Calculated properties

Al8Cu2Ag2PtNi3 (Fmm2); r2SCAN meta-GGA; volume 14 Å³ per atom